Task: estimate the MS-B86bl result for PtSiS in Pca21.
Answer: V/N 16 Å³/atom